* YScRh2Te2 (yttrium scandium rhodium telluride) [P-4m2, No. 115]: r2SCAN+rVV10 G 52 GPa, Young's modulus (Y) 136 GPa
* Al2Ge2TeO10 [P42/mnm, No. 136]: r2SCAN+rVV10 volume per atom 9.4 Å^3/atom
* intermetallic MoZnGa2 [I4/mmm, No. 139]: r2SCAN bulk modulus 156 GPa
* LiNdS2 (lithium neodymium sulfide) [R-3m, No. 166]: a fit to the RPA's screening (on r2SCAN's bands) reciprocal screening length 1.23 Å⁻¹
* K2Ca3Pt9P7 (potassium calcium platinum phosphide) [P-6, No. 174]: r2SCAN+rVV10 net spin moment 0.00 μB/atom
* Cs3Mo2O8 (cesium molybdenum oxide) [C2/m, No. 12]: r2SCAN+U ΔEf -2.02 eV atom⁻¹
* BaCaSmAgO5 [Pmc21, No. 26]: HSE06 (remark: 4f levels left out) theoretical Eg^dir 2.48 eV, bandgap calculated with spin–orbit coupling (SOC) 2.29 eV
* NiPd3Cu2In2 [C2/m]: r2SCAN crystallographic density Dx 10.35 g/cm^3, energy above the lowest-energy combination of other phases 76 meV/atom, cohesive energy 3.98 eV atom⁻¹, total density of states (TDOS) at EF 0.23 per eV per atom
* LiCdAlTe3 (lithium cadmium aluminum telluride) [C2221, No. 20], (110) slab: r2SCAN+rVV10 (remark: about 0.8 eV more on a face of like energy) ionization potential (semilocal DFT) 5.05 eV, electron affinity Eea calculated with a semilocal XC functional 2.73 eV
* CsZn4As3 (cesium zinc arsenide) [P4/mmm, No. 123]: a fit to the RPA's screening (on r2SCAN's bands) reciprocal screening length 1.21 Å⁻¹
* Zr32C31 [Pm-3m]: r2SCAN bulk modulus 224 GPa
* MgTiPt2 [I4/mmm]: r2SCAN net spin moment 0.00 μB/atom